First-principles data

Crystal, Case, Functional, Remark, Result
otherwise H-covered Si(001)-2×1, "band of the antisymmetric N-H stretch of NH2 bonded to Ge (one mode per cell) at the reacting site after the step NH3(g) → NH2* + H* (at the two atoms of one dimer (bare Ge and bare Ge)), 2.4 nm² cell", r2SCAN+rVV10, the product may have lower forms, mean length of the stretching bonds 1.014 Å; Cartesian force constant between the bond's two atoms (along the bond) 41.5 eV/Å²
(101)-oriented alpha-cristobalite SiO₂ with 4.9 Q3 Si-OH surface sites per nm², "band of the O-H stretch of hydrogen-bonded OH bonded to Si (the lower in wavenumber of 2 such; one mode per cell) at the reacting site before the step O-Hf(C5H5)(NMe2)2* → O-HfH(C5H5)(NMe2)* + MeN=CH2 (earlier: HfCp(NMe2)3 binds at O-H and loses NMe2 as HNMe2), in-plane cell area of 1.6 nm²", rev-vdW-DF2, -, mean length of the stretching bonds 1.041 Å
hydroxylated α-Al₂O₃(0001) surface with 15.3 bridging OH groups per nm², "band of the Mo-O stretch of O bonded to two Al and Mo (mixed with the skeletal bend at Al bonded to six O; one mode per cell) at the reacting site after the step O-H* + MoOCl4 → O-MoOCl3* + HCl, in-plane cell area of 1.4 nm²", rev-vdW-DF2, the product may have lower forms, mean length of the stretching bonds 1.890 Å
H-terminated Ge(110) (apart from the reaction site), "band of the symmetric Si-Cl stretch of Cl bonded to Si (one mode per cell) at the reacting site after the step SiH2Cl2(g) → SiHCl2* + H* (at two bonded surface atoms (bare Ge and bare Ge)), in-plane cell area of 1.4 nm²", r2SCAN+rVV10, the product may have lower forms, mean length of the stretching bonds 2.056 Å; Cartesian force constant between the bond's two atoms (along the bond) 14.4 eV/Å²; share of the named motion in the band 75 %
hydroxylated (1̄11)-oriented monoclinic HfO₂ surface with 2.3 × 10¹⁴ terminal and 2.3 × 10¹⁴ bridging OH per cm², "band of the Hf-Cl stretch of Cl bonded to two Hf (one mode per cell) at the reacting site after the step O-H* + O-HfCl3* → (O)2HfCl2* + HCl (earlier: HfCl4 binds at O-H and loses Cl as HCl), in-plane cell area of 1.3 nm²", rev-vdW-DF2, the product may have lower forms, mean length of the stretching bonds 2.385 Å
bare (0001) facet of β-phase Si₃N₄, "band of the C-H stretch of CH3 bonded to N (the 3rd highest in wavenumber of 3 such; one mode per cell) at the reacting site after the step Hf(NEtMe)4 → Hf(NEtMe)3* + NEtMe*, in-plane cell area of 1.5 nm²", rev-vdW-DF2, the product may have lower forms, mean length of the stretching bonds 1.142 Å
"AlN(0001), with NH2 on three in four of the top Al atoms and NH3 on the rest", "band of the antisymmetric N-H stretch of weakly hydrogen-bonded NH2 bonded to Al (6 modes per cell), 1.0 nm² cell", rev-vdW-DF2, the slab has an unscreened polarization field, mean length of the stretching bonds 1.021 Å
clean Si0.25Ge0.75(001)-2×1, "band of the Si-H stretch of SiH3 bonded to Si (the lower in wavenumber of 2 such; one mode per cell) at the reacting site after the step Si2H6(g) → Si2H5* + H* (at the two atoms of one dimer (bare Si and bare Si)), in-plane cell area of 2.5 nm²", DFT (PBEsol), the product may have lower forms, mean length of the stretching bonds 1.564 Å